AlGaNP [#156] by HSE06 => Hill shear modulus 67.50 GPa, VRH-averaged elastic modulus E 170.7 GPa, stiffness matrix element C11 205.5 GPa, stiffness matrix element C12 69.87 GPa, stiffness matrix element C13 69.45 GPa, stiffness matrix element C33 265.6 GPa
AlGa3N3Sb [#156] by PET-OMat-S (machine-learned potential) (remark: without LO-TO splitting) => highest phonon wavenumber at q = 0 (without LO–TO splitting) 679 cm-1
As2Nb3P2Ta [#8], -3.6% biaxial strain in the (001) plane, other dimensions held by r2SCAN => mean nearest-neighbor separation 2.494 angstrom, shortest Nb nearest-neighbour distance 2.465 angstrom, longest Nb–neighbour distance in the first coordination sphere 2.593 angstrom
Pt-Rh compound PtRh [#187] by HSE06 => theoretical band gap 0.00 eV
Li5CuO4 [C2/m], -1.5% biaxial strain in the (100) plane by sX-LDA => theoretical band gap 2.85 eV
Sc-Pd-Ag compound ScPdAg [#107] by r2SCAN => calculated density 8.132 g cm⁻³, mean nearest-neighbor separation 2.813 angstrom, lattice constant a 3.442 angstrom, unit-cell edge length c 8.936 angstrom, avg. NN distance at the Pd site (10 neighbors) 2.870 angstrom
Sr2CaTe3 (strontium calcium telluride) [#164] by PBEsol => lowest Γ-point phonon frequency excluding acoustic modes (imaginary reported as negative) 66.17 cm-1, ε∞ (isotropic average) 6.458, isotropically averaged linear thermal expansion coefficient (TEC) at 300 K 15.19 ppm/K, α⊥c(300 K) 15.31 ppm/K, αc at 300 K 14.94 ppm/K, mean Gruneisen parameter ⟨γ⟩ (300 K) 1.442
CdZn5S4Se2 [P3m1] by r2SCAN => lowest Γ-point phonon frequency excluding acoustic modes (imaginary reported as negative) 29.63 cm-1
MgPb3Sn2Se6 [P3m1] by HISS => theoretical band gap 0.40 eV
Ti3Te2 [I4/mmm], on the lattice of Hf3Te2 by optPBE-vdW => N(E) within ~0.2 eV of EF 1.102 states/eV per atom
BaSr2Mg [Fm-3m] by PET-OMat-S (machine-learned potential) => volume per atom 44.0 A^3/atom
Ir-Cu compound IrCu [#141], on the lattice of IrRh by PBEsol => resistivity ρ at 300 K 26.0 μΩ·cm